DFT results

Calculations on Zn substituting for In (next to 2 As and 2 P) in In3Ga3PAs5 [Pm] (1 in 6) with r2SCAN meta-GGA yield a lattice parameter along the a axis of 5.813 Å, a b lattice parameter of 4.093 Å, a c of 12.36 Å, a ⟨dNN⟩ (dopant site, 4-fold coordination) of 2.433 Å and an atomic volume change ΔΩ/Ω0 of -2.190 %.
Calculations on Nb4BC7 [P-6m2, No. 187] with HISS yield a density of electronic states g(E) within roughly 0.4 eV on either side of the Fermi level of 0.243 states/eV per atom.
Calculations on a neutral F interstitial in VTaO4 [C2/m] (36-atom cell) with r2SCAN+D3(BJ)-ATM yield a total spin moment ms of the cell of 11 Bohr magnetons and a largest single-site spin moment (m_max) of 1.589 Bohr magnetons.
With PBEsol+DMFT, we obtain for ScPdGa [P-62m, No. 189] a calculated energy band gap of 0.0 eV.
With HISS, we obtain for a neutral La vacancy (site 3 of 3) in La7Bi3N2 [I4/mmm] (24-atom cell) a density of electronic states g(E) within roughly 0.4 eV on either side of the Fermi level of 0.544 states/eV per atom.
Calculations on GaAlNAs(1 1 0) [P2221, No. 17] (7.1 Å film) with DFT-LDA yield an ionization potential (IP) of 5.0 eV.
With r2SCAN meta-GGA, we obtain for MoRuIrO6 [P3m1] a calculated energy band gap of 0.0 eV.
With HISS, we obtain for Sc3TaNb2C6 [C2/m, No. 12] a density of electronic states g(E) within roughly 0.4 eV on either side of the Fermi level of 0.092 states/eV per atom.
Calculations on beta-nickel pyrophosphate with DFT-LDA (remark: not the ground state) yield a largest single-site spin moment (m_max) of 1.614 Bohr magnetons.
Calculations on the neutral P vacancy (V_P) in Rb2AsP2 [Fmmm, No. 69] (30-atom cell) with HSE06 hybrid DFT yield a mean outward relaxation of the nearest neighbours around the defect of -0.728 Å and a maximum host-atom displacement of 0.866 Å.
With r2SCAN meta-GGA, we obtain for Hg replacing Ga (Hg_Ga) in InGa2AlSb4 [P-42m, No. 111] (1 in 8) a lattice parameter along the a axis of 6.269 Å, a c of 6.265 Å, a ⟨dNN⟩ (dopant site, 4-fold coordination) of 2.785 Å and an atomic volume change ΔΩ/Ω0 of 0.858 %.
With r2SCAN meta-GGA, we obtain for WIr3Co2(1 1 0) [C2/m, No. 12] (10.1 Å film) a surface energy of 2.9 J/m2.